With HSE06 hybrid DFT, we obtain for BaCaZnF6 (Imma) an optical dielectric constant of 2.23, a refractive index of 1.49, a birefringence Δn of 0.031, a normal-incidence reflectance below the band gap of 0.039 and an α_e of 9.18 Å³ per formula unit. With r2SCAN meta-GGA, we obtain for Zn2O(SO4) (C2/m) (remark: has imaginary modes) an optical dielectric constant of 2.90, a refractive index of 1.70, a birefringence Δn of 0.068, a normal-incidence reflectance below the band gap of 0.068, an α_e of 9.20 Å³ per formula unit and a wavenumber of the highest-lying longitudinal polar phonon of 1283 cm^-1. Calculations on Mo3Se4S2 (P3m1) with HSE06 hybrid DFT yield an optical dielectric constant of 11.7, a refractive index of 3.41, a birefringence Δn of 1.540, a normal-incidence reflectance below the band gap of 0.299 and an α_e of 34.1 Å³ per formula unit. Calculations on Rb2S (Pnma) with r2SCAN and r2SCAN+rVV10 yield an optical dielectric constant of 3.32, an ionic contribution to the dielectric constant of 4.63, a refractive index of 1.82, a birefringence Δn of 0.015, a normal-incidence reflectance below the band gap of 0.085 and an α_e of 10.6 Å³ per formula unit. Calculations on tetragonal PtS with r2SCAN meta-GGA yield an optical dielectric constant of 12.8, an ionic contribution to the dielectric constant of 0.86, a refractive index of 3.58, a birefringence Δn of 0.726, a normal-incidence reflectance below the band gap of 0.318 and an α_e of 7.11 Å³ per formula unit. With r2SCAN meta-GGA, we obtain for BiLuO3 (R3c) an optical dielectric constant of 5.00, an ionic contribution to the dielectric constant of 22.1, a refractive index of 2.24, a birefringence Δn of 0.034, a normal-incidence reflectance below the band gap of 0.146 and an α_e of 10.4 Å³ per formula unit. Calculations on Ga3In2P3S3 (Pmm2) with r2SCAN meta-GGA yield an optical dielectric constant of 7.24, an ionic contribution to the dielectric constant of 5.73, a refractive index of 2.69, a birefringence Δn of 0.038, a normal-incidence reflectance below the band gap of 0.210 and an α_e of 41.1 Å³ per formula unit. With HSE06 hybrid DFT, we obtain for langasite-type TaFe3Sr3Si2O14 an optical dielectric constant of 3.49, a refractive index of 1.87, a birefringence Δn of 0.078, a normal-incidence reflectance below the band gap of 0.092 and an α_e of 33.5 Å³ per formula unit. With HSE06 hybrid DFT, we obtain for CdMgTe2 (Pmc2_1) an optical dielectric constant of 5.84, a refractive index of 2.42, a birefringence Δn of 0.024, a normal-incidence reflectance below the band gap of 0.172 and an α_e of 20.0 Å³ per formula unit. With HSE06 hybrid DFT, we obtain for Li2O2 (Pnma) an optical dielectric constant of 2.69, a refractive index of 1.64, a birefringence Δn of 0.303, a normal-incidence reflectance below the band gap of 0.059 and an α_e of 2.77 Å³ per formula unit. Calculations on Sr4SbAsO (I4mm) with HSE06 hybrid DFT yield an optical dielectric constant of 6.75, a refractive index of 2.60, a birefringence Δn of 0.049, a normal-incidence reflectance below the band gap of 0.197 and an α_e of 31.8 Å³ per formula unit. With HSE06 hybrid DFT, we obtain for I-WCu2S4 an optical dielectric constant of 5.73, a refractive index of 2.39, a birefringence Δn of 0.380, a normal-incidence reflectance below the band gap of 0.169 and an α_e of 21.5 Å³ per formula unit.